crystal, space group, method, states at the Fermi level per eV per atom of its element (Ag 4d), states at the Fermi level per eV per atom of its element (Ac 6d), states at the Fermi level per eV per atom of its element (Ac 5f), states at the Fermi level per eV per atom of its element (F 2p)
monoclinic AcAg2F6, "C2/m, #12", r²SCAN, 0.94, 0.019, 0.009, 0.15